Computed values

r2SCAN run on B11 TiAu (space group P4/nmm) finished: DOS within ~0.4 eV of EF = 0.529 states/eV per atom
PBEsol+SOC run on Ni7Pd3 (space group P-6m2), Fe_Ni center (site 2 of 4), with 14.3% iron finished: DOS within ~0.4 eV of EF = 1.484 states/eV per atom, net μ_spin per cell = 7.187 μ_B, max. atomic spin moment ms = 2.589 μ_B, magnitude of the largest atomic orbital magnetic moment = 0.075 μ_B
WC run on AlHf3C2 MAX phase, neutral v_Al center, supercell of 36 atoms finished: DOS within ~0.4 eV of EF = 0.331 states/eV per atom
r2SCAN run on V5S4 (space group I4/m), Ag substituting for V (12-fold site), 1 in 15 finished: DOS within ~0.4 eV of EF = 0.650 states/eV per atom
PBEsol run on In2Ni4PrLa (space group C2/m) finished: DOS within ~0.4 eV of EF = 1.364 states/eV per atom, spin polarisation near the Fermi level = 55.91 %, max. atomic spin moment ms = 1.857 μ_B, enthalpy of mixing ΔH_mix from the Pmma end members PrNi2In and LaNi2In = 3.287 meV per atom
PBEsol run on AlCuZr (space group P-6m2) finished: DOS within ~0.4 eV of EF = 0.631 states/eV per atom
BEEF-vdW run on MgZrRh (space group Pnma), Cu substituting for Rh, 1 in 8 finished: DOS within ~0.4 eV of EF = 0.638 states/eV per atom
r2SCAN+SOC run on 1T'-TaTe2 finished: DOS within ~0.4 eV of EF = 0.379 states/eV per atom